We ran HSE06+D3(BJ) on BiRhBr6 (space group C2) and found that its theoretical direct band gap is 2.477 eV and its hole effective mass (harmonic mean over directions) is 1.632 m₀.

We ran DFT-r2SCAN on WC-type niobium nitride (at 7.5 GPa) (remark: without LO-TO splitting) and found that its ω_max(Γ) is 560 cm⁻¹.

We ran DFT-r2SCAN on CdSnGeO5 (space group C2/c) and found that its E_f is -1.7 eV/atom.

When InGaPBi (space group P3m1) (on the lattice of InGaPSb) is calculated with DFT-r2SCAN (remark: without LO-TO splitting), the ω_max(Γ) is 342 cm⁻¹.

We ran HSE06+D3 on Al2S2ClBr (space group Cm) and found that its lowest zone-center optical phonon frequency (negative if imaginary) is 51.36 cm⁻¹.

We ran vdW-DF-cx on Mo4AlPt3 (space group Amm2) and found that its average DOS within approximately ±0.2 eV of the Fermi level is 0.619 states/eV per atom.

We ran revPBE0 on Sc2In2Ga3N7 (space group R3m) and found that its theoretical direct band gap is 2.921 eV.

When Sr8RuIr3 (space group Pm-3m) is calculated with TM, the atomic volume is 31 Å3/atom.

We ran HSEsol on VZn3 (space group P6_3/mmc) and found that its theoretical band gap Eg is 0.0 eV.

When NaAgS (space group F-43m) is calculated with DFT-r2SCAN, the E_f is -0.7 eV/atom.

We ran SOGGA on TiPtRu2 (space group P4/mmm) (remark: without LO-TO splitting) and found that its ω_max(Γ) is 235 cm⁻¹.

We ran r²SCAN+rVV10 on Ir4GeSi (space group P4/mmm) and found that its average DOS within approximately ±0.2 eV of the Fermi level is 0.808 states/eV per atom.